First-principles data

When an isolated system of one neutral yttrium atom and one neutral tellurium atom (lowest state found, V(r)/(Z_1Z_2e²/4πε_0r)) is calculated with scalar-relativistic r2SCAN (remark: not checked against measurements), the Coulomb screening factor for atoms 0.8 Å apart is 0.0166, the Coulomb screening factor for atoms 0.9 Å apart is 0.0118, the Coulomb screening factor for atoms 1 Å apart is 0.00861, the Coulomb screening factor for atoms 1.1 Å apart is 0.00643, the Coulomb screening factor for atoms 1.2 Å apart is 0.00480 and the Coulomb screening factor for atoms 1.3 Å apart is 0.00356.
When an isolated system of one neutral chlorine atom and one neutral xenon atom (lowest state found, V(r)/(Z_1Z_2e²/4πε_0r)) is calculated with scalar-relativistic r2SCAN (remark: not checked against measurements), the Coulomb screening factor for atoms 2 Å apart is 0.000606, the Coulomb screening factor for atoms 2.2 Å apart is 0.000268, the Coulomb screening factor for atoms 2.4 Å apart is 8.75e-05, the Coulomb screening factor for atoms 2.6 Å apart is -4.34e-07 and the Coulomb screening factor for atoms 2.8 Å apart is -3.65e-05.